Computed values

| formula | symmetry | system | theory | remark | electronic density of states near the Fermi level (within about 0.4 eV) [states/eV per atom] |
|---|---|---|---|---|---|
| β-MoB | - | - | r²SCAN | - | 0.402 |
| TiPdSi2 | P2_1/m | - | PBE | - | 0.431 |
| HfTe2 | P-3m1 | - | PBE | - | 0.257 |
| NbMoTe4 | P-6m2 | ε_biaxial = +2.4%, strain plane (0001) | rev-vdW-DF2 | - | 0.445 |
| CsCl-type MgSc | - | neutral scandium on the magnesium site (Sc_Mg), 32 atoms per supercell | r²SCAN | - | 1.106 |
| TaSnS2Se2 | Pm | - | optB88-vdW | - | 0.328 |
| WNbS3Te | P3m1 | - | LDA | doubtful | 0.484 |
| Ba2CuO3 | Immm | neutral vacant barium site (Va_Ba), 30 atoms per supercell | PBEsol | - | 0.239 |
| Au2In4Ag3Sn | Amm2 | - | PBE | doubtful | 0.366 |
| Pt2Mo-type VNi2 | Immm | neutral vacant nickel site (Va_Ni), 27 atoms per supercell | r²SCAN | - | 0.840 |
| CuPt-ordered InGaSb2 | R3m | - | r²SCAN | - | 0.021 |
| LaCu2In | Fm-3m | - | r²SCAN | - | 0.383 |
| Cd4Mg2S3Se3 | P-3m1 | silver substitutional on cadmium (Ag_Cd) (next to 3 S and 3 Se), 25% Ag doping | PBE+D4 | doubtful | 0.307 |
| BaNb3O6 | Cm | - | PBEsol | - | 0.410 |
| Zr2CS MAX phase | - | - | WC | - | 0.240 |
| S phase (MgCuAl2) | - | gold substitutional on copper (Au_Cu), 25% Au doping | r²SCAN | - | 0.258 |